{"compound": "GaAs(110) (bare)", "system": "band of the Ga-O stretch of O bonded to Ga and Mo (mixed with the skeletal bend at Mo bonded to As, Cl and two O; skeletal bend at Ga bonded to three As and O; one mode per cell) at the reacting site after the step MoO2Cl2 → MoO2Cl* + Cl*, computational cell 1.4 nm² in area", "method": "rev-vdW-DF2", "remark": "the product may have lower forms", "harmonic wavenumber [cm-1]": 310}
{"compound": "gas-phase dissociation TaCl3(OiPr)2⁺ → TaCl3(OiPr)⁺ + OiPr", "method": "ωB97M-V//ωB97X-D3(BJ)", "remark": "not checked against measurements", "dissociation energy at 0 K [eV]": 1.44}
{"compound": "gas-phase dissociative electron attachment e⁻ + SiF3(NEt2) → SiF2(NEt2)⁻ + F", "method": "CCSD(T)//ωB97X-D3(BJ)", "remark": "not checked against measurements", "thermochemical threshold energy at 0 K [eV]": 5.25}
{"compound": "germanium nitride", "space_group": "P6_3/m", "system": "isostructural with β-Si3N4, shear plane (01-10), shear direction [0001], remaining stresses relaxed", "method": "GGA-PBEsol", "true shear stress (at 19.2% shear strain) [GPa]": 10.6, "true shear stress (at 20.2% shear strain) [GPa]": 10.8, "true shear stress (at 21% shear strain) [GPa]": 10.8, "true shear stress (at 21.4% shear strain) [GPa]": 10.4, "true shear stress (at 21.9% shear strain) [GPa]": -0.72}